DFT results

Crystal  Case  Theory  Remark  Result
Mg at the Mo Σ3 (111) symmetric tilt GB with [1$\bar{1}$0] tilt axis (bcc)  most stable solute configuration, Γ = 1/0.69 atoms/nm²  r²SCAN  -  shortest Mg-Mo distance from the solute 2.84 Å; Bader charge of the Mg solute 1.55 e; Voronoi volume of the Mg solute 18.8 Å³
bixbyite In$_{2}$O$_{3}$  cobalt hopping between interstitial positions, path: the lowest for long-range travel, charge +2  PBEsol  a rival form or path lies close; the supercell may bias an open shell's anisotropy; not checked against measurements  lowest principal value of the saddle's elastic dipole less the ground state's orientation average (positive if it expands the crystal) -1.1 eV; middle principal value of the saddle's elastic dipole less the ground state's orientation average (positive if it expands the crystal) 8.4 eV; highest principal value of the saddle's elastic dipole less the ground state's orientation average (positive if it expands the crystal) 8.8 eV
m-ZrO$_{2}$  lanthanum dopant on a zirconium site, charge 0, spin 1/2, about C1 symmetry, nucleus: Zr with 7 O at 2.04 to 2.26 Å, 3.18 Å from the atom with the most spin  DD-PBE0 on HSE06 geometries  a lower, rearranged state exists; the isotropic part lacks core polarization  axial ⁹¹Zr hyperfine coupling b (A∥ = a + 2b) 0.14 MHz
InGaZnO$_{4}$ quenched into the amorphous state at 270 K ps⁻¹  O atom (of a hydroxyl; neighbours In at 2.12 Å (which has 5 O), Zn at 2.17 Å (5 O), In at 2.37 Å (6 O); H at 0.973 Å; 0.97 Å from the defect) at interstitial H (charge +1; as a hydroxyl; nearest metals Ga at 2.6 Å, Zn at 2.7 Å, In at 2.7 Å, In at 3.0 Å and In at 3.0 Å)  r2SCAN ΔSCF  a learned potential made the glass; includes a lasting rearrangement of the glass; without the cell's charged background, about 0.2 eV higher per unit of positive charge  core-level O 1s binding-energy shift (relative to its element's mean in the defect-free film) 1.62 eV